{"formula": "lead monoxide (PbO)", "sg": "P4/nmm, #129", "case": "(001) face", "xc": "HSE06, as a correction to r2SCAN", "ionisation energy by HSE06 [eV]": 4.51, "electron affinity by HSE06 [eV]": 2.27}
{"formula": "KLi2NbS4", "sg": "I-42m, #121", "case": "(101) face, against: InP", "xc": "HSE06, as a correction to r2SCAN+rVV10", "remark": "about 1.5 eV more on a face of like energy", "ionisation energy by HSE06 [eV]": 5.62, "electron affinity by HSE06 [eV]": 2.60}